Computed values

According to rev-vdW-DF2, the band of the twist of CH2 bonded to C and O (one mode per cell) at the reacting site after the step O-H* + SiMe3(OEt) → O-SiMe2(OEt)* + CH4 on a-SiO$_{2}$ with 4.1 surface OH sites per nm² (computational cell 1.5 nm² in area) (remark: such values missed their lab check in r2SCAN+rVV10; one small patch, and a learned potential made the glass; the product may have lower forms) has a harmonic wavenumber of 1270 cm-1.